Computed values

[scalar-relativistic r2SCAN] single gas-phase pair of neutral Mn and Ba atoms, lowest electronic state found: highest occupied orbital eigenvalue ε_H at 1.3 Å = -3.73 eV, highest occupied orbital eigenvalue ε_H at 1.4 Å = -3.08 eV, highest occupied orbital eigenvalue ε_H at 1.5 Å = -2.65 eV, highest occupied orbital eigenvalue ε_H at 1.6 Å = -2.34 eV, highest occupied orbital eigenvalue ε_H at 1.8 Å = -2.97 eV, highest occupied orbital eigenvalue ε_H at 2 Å = -3.30 eV
[r2SCAN+rVV10] amorphous InGaZnO4 with an areal OH density of 6.9 groups/nm², reaction O-GaEt2* + H2O → O-GaEt(OH)* + C2H6 (co-reactant's ligand exchange; following O-H* + GaEt3 → O-GaEt2* + C2H6; the grafted Ga is bonded to two O of the surface), 1.16 nm² cell (remark: this method missed its lab check on barriers; a lower path may exist; one patch of a glass that a learned potential made): energy of the transition state above the separated reactants = 0.36 eV, E_a,rev (from adsorbed products) = 1.54 eV
[DFT-PBEsol] a stack of monoclinic HfO2(010) between TiN(001) electrodes with 3.7 more O per nm², interface 1 (remark: one small model of the interface; the same calculation in HSE06 failed its lab check on electron barriers): metal/oxide valence band offset, E_F − E_V(oxide) = 2.50 eV
[HISS] a Ga vacancy with added H near the interface of amorphous Al2O3 on amorphous InGaZnO4, 2.2 Å into the amorphous InGaZnO4 from interface 1 (remark: one site in one model; includes a wider rearrangement of the stack; the passivant doesn't stay bonded at the defect; its depth differs with its charge; not checked against measurements): binding energy with respect to atomic H (positive = exothermic binding), q = +3 → +3 = 4.20 eV, binding energy with respect to atomic H (positive = exothermic binding), q = +2 → +2 = 5.07 eV, binding energy with respect to atomic H (positive = exothermic binding), q = +1 → +1 = 4.36 eV, hydrogen binding energy (positive when bound, relative to the free atom) for a midgap Fermi level in amorphous InGaZnO4 = 4.73 eV
[optB86b-vdW] antiparallel bilayer of GaSe-type AlTe on InSe sliding from AbbA BaaB to AbbA CbbC stacking, sites lettered from the bottom, anions in capitals, strained to a common lattice (remark: not checked against measurements; sensitive to the choice of valence shells): interlayer binding energy (in AbbA CbbC stacking) = 18.94 meV/Å², sliding barrier (out of AbbA CbbC stacking) = 21.67 meV per unit cell, sliding barrier per area (out of AbbA CbbC stacking) = 1.524 meV/Å², sliding barrier (out of AbbA BaaB stacking) = 16.31 meV per unit cell, peak interlayer shear stress (out of AbbA CbbC stacking) = 329 MPa
[ωB97M-V//ωB97X-D3(BJ)] the gas-phase dissociative ionization e⁻ + CH2(SiH3)2 → SiH3CH2SiH2 + H⁺ + 2 e⁻, parent molecule: 1,3-disilapropane (remark: not checked against measurements): thermochemical threshold at 0 K = 17.38 eV
[harmonic transition-state theory on r2SCAN+rVV10//rev-vdW-DF2] bond scission step C2H4* → CH2CH* + H* on the Al/Sc-terminated (111) facet of Al3Sc at an initial coverage of 13.8 N* per nm², 1.16 nm² cell (remark: the same calculation in rev-vdW-DF2 missed its lab check on clean surfaces' barriers; the surface itself rearranges; the layer rearranges into a higher form than its reference, and a lower one may exist; the layer rearranges into a lower form than its reference; the layer has a lower arrangement that the search missed; the barrier may be too high, as the path starts above the reactants' lowest state; counts from the reactant's rearranged layer; the top may be too high, as its layer is in a higher form than the reactant's; the layer is metastable): 300 °C reverse rate constant per site at unit coverages, log10(k/s⁻¹) = -4.6
[DFT (LDA)] scandium-doped HfO2 in the polar Pca2_1 phase, Sc on 6.25% of cation sites with compensating V_O on 1.56% of O sites, (001) film at -1% biaxial strain, one quasi-random Hf30Sc2O63 cell, single domain, axis 1 the long one and 3 along the polarization as counted from fluorite (remark: not checked against measurements): out-of-plane d33,f of a substrate-clamped film = -2.54 pm/V